DFT results

- SnAlCuSe₄ (space group I4̄): r2SCAN+rVV10 distance between the nearest aluminum and selenium atoms 2.40 Å, distance between the nearest copper and selenium atoms 2.42 Å, distance between the nearest tin and selenium atoms 2.56 Å
- SnAl₂Cl₈ (space group C2/c): r2SCAN+rVV10 distance between the nearest aluminum and chlorine atoms 2.12 Å, distance between the nearest tin and chlorine atoms 2.87 Å
- LiCrVP₄O₁₄ (space group P1): r2SCAN+U distance between the nearest phosphorus and oxygen atoms 1.49 Å, distance between the nearest vanadium and oxygen atoms 1.85 Å, distance between the nearest lithium and oxygen atoms 1.92 Å, distance between the nearest chromium and oxygen atoms 1.95 Å
- PtNi₂ (space group Pnma): DFT (r2SCAN) distance between the nearest nickel and platinum atoms 2.54 Å, smallest nickel–nickel separation d_min 2.55 Å
- CaSHBr (space group P6₃mc): r2SCAN+rVV10 distance between the nearest hydrogen and sulfur atoms 1.34 Å, distance between the nearest calcium and sulfur atoms 2.78 Å, distance between the nearest calcium and bromine atoms 2.98 Å
- Cu₄Ni₁₅Fe (space group P4/mmm): DFT (r2SCAN) distance between the nearest iron and nickel atoms 2.47 Å, distance between the nearest nickel and copper atoms 2.47 Å, smallest nickel–nickel separation d_min 2.47 Å
- Y10NiSi5 (space group Fmm2): DFT (r2SCAN) distance between the nearest nickel and silicon atoms 2.46 Å, smallest silicon–silicon separation d_min 2.51 Å, distance between the nearest yttrium and nickel atoms 2.80 Å, distance between the nearest yttrium and silicon atoms 2.96 Å
- Sr2CoPdO5 (space group Cmc21): r2SCAN+U distance between the nearest cobalt and oxygen atoms 1.88 Å, distance between the nearest palladium and oxygen atoms 2.04 Å, distance between the nearest strontium and oxygen atoms 2.44 Å
- Ni₁₉Dy₃B₁₀ (space group C2/m): DFT (r2SCAN) smallest boron–boron separation d_min 1.80 Å, distance between the nearest nickel and boron atoms 2.02 Å, distance between the nearest dysprosium and nickel atoms 2.75 Å, distance between the nearest dysprosium and boron atoms 2.77 Å
- AlSrSi (space group P6̄m2): DFT (r2SCAN) distance between the nearest aluminum and silicon atoms 2.46 Å, distance between the nearest strontium and silicon atoms 3.42 Å
- Ru₄Gd₃Ge₁₃ (space group Pm3̄n): DFT (r2SCAN) distance between the nearest ruthenium and germanium atoms 2.48 Å, smallest germanium–germanium separation d_min 2.64 Å, distance between the nearest gadolinium and ruthenium atoms 3.19 Å
- CdSeCl (space group P2/m): r2SCAN+rVV10 smallest selenium–selenium separation d_min 2.39 Å, distance between the nearest cadmium and chlorine atoms 2.53 Å